{"compound": "silicon-I", "system": "pair made of substitutional gold and hydrogen at an interstitial site, charge state -1, total spin 1/2, approximate point group C1", "method": "r²SCAN on HSE06 geometries", "net unpaired spin on all gold atoms combined [electrons]": 0.15, "net unpaired spin on all hydrogen atoms combined [electrons]": 0.02, "net unpaired spin on all silicon atoms combined [electrons]": 0.83}